Calculated properties

In transport along the coincidence interface of Ir(111) with SiO2(0001) (α-quartz, O-terminated), coincidence-site match of 13:4 surface cells, θ = 13.9°, SiO2 strain -0.4%, -0.4% / GGA-PBEsol (remark: the same calculation in r2SCAN missed its lab check; an idealized interface; metastable, as the host can rebuild around the defect; may depend on the cell's width) / energy barrier for In interstitial or interstitialcy migration along [-101]: 1.55 eV / energy barrier for In interstitial or interstitialcy migration along [1-21]: 1.55 eV